Calculated properties

We ran PBEsol+DMFT on V₈Pt (I4/mmm, No. 139) and found that its largest long-lived d-shell local moment in the paramagnetic state is 0.229 μ_B, its maximum instantaneous local moment of a d shell is 1.897 μ_B and its mass enhancement m*/m is 1.280.

When FeCoNi4 (P21/m) is calculated with PBEsol+DMFT, the largest long-lived d-shell local moment in the paramagnetic state is 2.437 μ_B and the maximum instantaneous local moment of a d shell is 2.700 μ_B.

We ran PBEsol+DMFT on FePd2Mn5 (I4/mmm) (at 1.5 GPa) and found that its largest long-lived d-shell local moment in the paramagnetic state is 2.262 μ_B and its maximum instantaneous local moment of a d shell is 2.896 μ_B.

We ran PBEsol+DMFT on FeGe₂F₆ (P1̄, No. 2) (-3% equibiaxial strain in (001), other strain components zero) and found that its largest long-lived d-shell local moment in the paramagnetic state is 3.913 μ_B and its maximum instantaneous local moment of a d shell is 3.924 μ_B.

We ran PBEsol+DMFT on Cr₆InP (Pm3̄, No. 200) and found that its largest long-lived d-shell local moment in the paramagnetic state is 0.177 μ_B, its maximum instantaneous local moment of a d shell is 1.962 μ_B and its mass enhancement m*/m is 1.286.

We ran PBEsol+DMFT on TaTi₂SiC₄ (P3m1, No. 156) and found that its largest long-lived d-shell local moment in the paramagnetic state is 0.066 μ_B, its maximum instantaneous local moment of a d shell is 1.474 μ_B and its mass enhancement m*/m is 1.037.

When BaRu₂SnO₆ (P4/mmm, No. 123) is calculated with PBEsol+DMFT, the largest long-lived d-shell local moment in the paramagnetic state is 0.964 μ_B, the maximum instantaneous local moment of a d shell is 1.731 μ_B and the mass enhancement m*/m is 2.074.

When ZnNi2Br6 (P-31m) is calculated with PBEsol+DMFT, the largest long-lived d-shell local moment in the paramagnetic state is 1.870 μ_B and the maximum instantaneous local moment of a d shell is 1.906 μ_B.

When CoCu₂In₃ (P3̄m1, No. 164) is calculated with PBEsol+DMFT, the largest long-lived d-shell local moment in the paramagnetic state is 0.199 μ_B, the maximum instantaneous local moment of a d shell is 1.348 μ_B and the mass enhancement m*/m is 1.304.

We ran PBEsol+DMFT on Ti₃Cr₂C₂N₃ (R3m, No. 160) and found that its largest long-lived d-shell local moment in the paramagnetic state is 2.409 μ_B and its maximum instantaneous local moment of a d shell is 2.767 μ_B.

We ran PBEsol+DMFT on MnNi₅Ga₄ (P4/mmm, No. 123) (same cell size and shape as MnNi₅Al₄) and found that its largest long-lived d-shell local moment in the paramagnetic state is 3.513 μ_B and its maximum instantaneous local moment of a d shell is 3.671 μ_B.

When RbCrSe₂ (R3̄m, No. 166) (same cell size and shape as CsCrSe₂) is calculated with PBEsol+DMFT, the largest long-lived d-shell local moment in the paramagnetic state is 3.262 μ_B and the maximum instantaneous local moment of a d shell is 3.454 μ_B.

When Cu2Sb-type MnAlGe (P4/nmm) is calculated with PBEsol+DMFT, the largest long-lived d-shell local moment in the paramagnetic state is 1.789 μ_B and the maximum instantaneous local moment of a d shell is 2.483 μ_B.

We ran PBEsol+DMFT on MnPtZn₂ (I4/mmm, No. 139) (P = 3 GPa) and found that its largest long-lived d-shell local moment in the paramagnetic state is 3.427 μ_B and its maximum instantaneous local moment of a d shell is 3.564 μ_B.

When SrMnRhAs₂ (F222, No. 22) is calculated with PBEsol+DMFT, the largest long-lived d-shell local moment in the paramagnetic state is 2.165 μ_B and the maximum instantaneous local moment of a d shell is 2.802 μ_B.

We ran PBEsol+DMFT on HfCoNiSi₃ (R3m, No. 160) and found that its largest long-lived d-shell local moment in the paramagnetic state is 0.052 μ_B, its maximum instantaneous local moment of a d shell is 1.321 μ_B and its mass enhancement m*/m is 1.067.

We ran PBEsol+DMFT on VReSe₃Te (Pm, No. 6) (-2% biaxial strain parallel to (001)) and found that its largest long-lived d-shell local moment in the paramagnetic state is 0.149 μ_B, its maximum instantaneous local moment of a d shell is 1.787 μ_B and its mass enhancement m*/m is 1.107.

When Ni₄InSn₂Sb (Pmm2, No. 25) (same cell size and shape as Au₄InSn₂Sb) is calculated with PBEsol+DMFT (remark: doubtful: a control may not isolate what it is meant to, or may not be quite as described), the largest long-lived d-shell local moment in the paramagnetic state is 0.176 μ_B, the maximum instantaneous local moment of a d shell is 0.998 μ_B and the mass enhancement m*/m is 1.495.

When CuAl2-type FeGe₂ is calculated with PBEsol+DMFT, the largest long-lived d-shell local moment in the paramagnetic state is 0.928 μ_B, the maximum instantaneous local moment of a d shell is 1.895 μ_B and the mass enhancement m*/m is 2.595.

We ran PBEsol+DMFT on Y₂FeC₂ (C2/m, No. 12) and found that its largest long-lived d-shell local moment in the paramagnetic state is 0.600 μ_B, its maximum instantaneous local moment of a d shell is 1.820 μ_B and its mass enhancement m*/m is 1.688.

We ran PBEsol+DMFT on Co2ZrSi2 (I4/mmm) (-1.5% biaxial strain in the (100) plane) and found that its largest long-lived d-shell local moment in the paramagnetic state is 0.139 μ_B, its maximum instantaneous local moment of a d shell is 1.347 μ_B and its mass enhancement m*/m is 1.244.

When FeIr₄In₃ (P4/mmm, No. 123) is calculated with PBEsol+DMFT, the largest long-lived d-shell local moment in the paramagnetic state is 2.901 μ_B and the maximum instantaneous local moment of a d shell is 3.040 μ_B.

When AuNi₂In₂ (I4mm, No. 107) is calculated with PBEsol+DMFT, the largest long-lived d-shell local moment in the paramagnetic state is 0.351 μ_B, the maximum instantaneous local moment of a d shell is 1.016 μ_B and the mass enhancement m*/m is 1.806.

When LiBa₂Fe₂N₃ (C2/c, No. 15) is calculated with PBEsol+DMFT, the largest long-lived d-shell local moment in the paramagnetic state is 2.944 μ_B and the maximum instantaneous local moment of a d shell is 3.139 μ_B.